Calculated properties

compound & symmetry & functional & theoretical E$_{gap}$ [eV] \\
\hline
RbSnF$_3$ & Pmmn, #59 & r2SCAN+rVV10 & 3.89 \\
Cs2GeOSe2 & C2/m & HSE06 & 3.38 \\